Simulation summary

Calculations on the gas-phase dissociative ionization e⁻ + SiH2(OMe2) → SiH2 + Me2O⁺ + 2 e⁻ with r²SCAN-D4//ωB97X-D3(BJ) (remark: not checked against measurements) yield a thermochemical reaction threshold ΔE(0 K) of 10.38 eV.

With r²SCAN+rVV10, we obtain for monoclinic P21/c Hf₀.₅Zr₀.₅O₂ with 6.25% cation-site Er doping and 1.56% of O sites vacant for charge compensation (in-plane cell vectors of the polar phase's (111) plane scaled by 0% biaxial strain, own orientation of lowest energy, one special quasi-random Hf₁₅Zr₁₅Er₂O₆₃ cell) (remark: the monoclinic phase is strongly distorted) an average Bader charge of Er of 2.22 e, an average Bader charge of Hf of 2.73 e, an average Bader charge of Zr of 2.69 e and an average Bader charge of O of -1.36 e.

Calculations on 4H-SiC (P63mc) with Te on 6.25% of the Si sites (3.0×10²¹ cm⁻³) (periodic array of neutral dopants, site beside 4 C (quasi-cubic), at the undoped r2SCAN lattice, a competing form, moved to the site beside 4 C (hexagonal), site symmetry 3m) with DFT-r2SCAN (remark: not checked against measurements) yield an energy relative to the preferred form with site symmetry m of 0.42 eV, a mean nearest-neighbour distance of tellurium of 2.116 Å, a distance from Te to its closest neighboring atom of 2.023 Å, a longest Te nearest-neighbor bond length of 2.396 Å and an off-centre displacement of tellurium of 0.46 Å.

With rev-vdW-DF2, we obtain for SiCl₃ on the (321) surface of molybdenum (remark: some starts fell apart, so it may be short-lived) a net adsorbate charge (Bader partitioning of the electron density) of -0.78 e, an adsorption-induced work function change at a coverage of one adsorbate per 1.11 nm² of -0.32 eV and a maximum harmonic vibrational wavenumber of the adsorbate of 372 cm-1.

Calculations on an In atom (bonded to 6 O at 2.04 to 2.30 Å) in a-In–Ga–Zn–O with cation ratio In:Ga:Zn = 1:1:2 (defect-free, melt-quenched sample 2) with HSE06 on r²SCAN geometries (remark: such values missed their lab check, which had only other elements; a learned potential made the glass) yield a C_Q(¹¹⁵In) of -317 MHz.

With rev-vdW-DF2, we obtain for the reaction HBr* → Br* + H* on Si-terminated C54-TiSi2(111) precovered with 8.8 Br per nm² (1.36 nm² cell) (remark: the layer has a lower arrangement that the search missed; the surface itself rearranges; the layer rearranges into a higher form than its reference, and a lower one may exist; the search may have missed a lower arrangement of the layer; may include a further rebuilding of the surface; the layer is metastable) a Br-H bond length in the transition state (breaking bond) of 1.80 Å, a magnitude of the imaginary vibrational wavenumber at the saddle point, slab kept rigid of 800 cm-1, a q_Bader(ads) at the TS of -0.51 e and a ΔZPE‡ (forward) of -0.08 eV.

With RPBE//r²SCAN+rVV10, we obtain for an inhibitor layer of HCOOH (bound by HCOOH → CHO2* + ½ H2) on bare Ru(0001) (1.57 nm² cell) (remark: r2SCAN+rVV10 missed its lab check on layers' densities and losses) an incremental reaction energy per molecule from 0 to 0.6 molecules per nm² of -0.58 eV, an incremental reaction energy per molecule from 0.6 to 1.3 molecules per nm² of -0.52 eV, an incremental reaction energy per molecule from 1.3 to 2.5 molecules per nm² of -0.53 eV, an incremental reaction energy per molecule from 2.5 to 3.2 molecules per nm² of -0.54 eV, an incremental reaction energy per molecule from 3.2 to 4.4 molecules per nm² of -0.38 eV and an incremental reaction energy per molecule from 4.4 to 5.1 molecules per nm² of -0.47 eV.

Calculations on non-resonant production of the fragment ion pair Ag⁻ + CO⁺ by electron impact on gaseous Ag(CO) with PBE0-D3(BJ)//ωB97X-D3(BJ) (remark: not checked against measurements) yield a thermochemical reaction threshold ΔE(0 K) of 12.96 eV.